First-principles data

Ge2 Si2 Ti1 Zr1 [C2, no. 5], substitutional copper on the silicon site (14-fold site), 1 out of 12; r2SCAN; mean density of states in a window of roughly ±0.4 eV centred on EF 0.401 states/eV per atom
(11-20) Li2 Si3 Zn1 surface [P3m1, no. 156], slab thickness = 8.1 Å; SevenNet-l3i5 (machine-learned potential); surface energy 0.4 J/m2
Co3NiB2 [Cmmm], Fe substituting for Co (site 3 of 3), 1 in 18; PBEsol; unit cell dimension a 4.173 Å; lattice parameter b 6.974 Å; lattice parameter c 6.940 Å; mean dopant-site bond length (CN = 15) 2.436 Å; relative change in volume per atom 0.172 %
Cs3 O4 Rb1 [C2, no. 5]; revPBE; computed bandgap energy 2.0 eV
(110) chalcopyrite cadmium silicon arsenide surface, slab thickness = 6.3 Å; HSE06@PBE; VBM depth below vacuum 5.5 eV
Hf2 N6 Nb3 Ti1 [P3m1, no. 156]; LDA; mean density of states in a window of roughly ±0.4 eV centred on EF 0.328 states/eV per atom
Hf1 S4 Zr1 [C2/m, no. 12], ultrathin sheet, 2 layers thick; rev-vdW-DF2; electron affinity (EA) 5.6 eV
CsAlO2 [Fd-3m]; LDA; computed widest gap in the density of states around EF 4.529 eV; computed HOMO-LUMO energy gap ΔEHL 4.529 eV